Calculated properties

La₃IrNi₂Pb₃ (P6̄2m) ((0001) in-plane biaxial strain of -1.5%) was studied in r2SCAN, where its computed band gap equals 0.0 eV.
Within vdW-DF3-opt2, Sc₄RhPd₂Ga (R3̄m) is found to have a DOS within ~0.2 eV of EF of 0.575 states/eV per atom.
Within r²SCAN+D3(BJ), C₄H₄AlI₃N₂ (P1̄) (keeping the C₄H₄GaI₃N₂ lattice) (remark: doubtful) is found to have an effective mass of electrons of 4.83 m0.
Within r2SCAN, Cs₃AuGe₄ (Pmmn) ((001) in-plane biaxial strain of +2.4%) is found to have an effective mass of electrons of 0.70 m0.
Within HSE06, BaAl₂Ga₂O₇ (P6₃/m) is found to have a mean atomic volume of 12 A^3/atom.
Within r2SCAN, SrMg₂Au₂Al₂ (R3̄m) is found to have a compression modulus of 59 GPa.
Within PBEsol, Ta₃Ti₃Ir₂ (R32) is found to have a heat of formation of -0.6 eV atom⁻¹.
Within PET-OMat-S (machine-learned potential), zeta-diiron nitride is found to have a heat of formation of -0.1 eV atom⁻¹. In experiments on it, the formation enthalpy is -0.9 kcal/mol (ζ orthorhombic).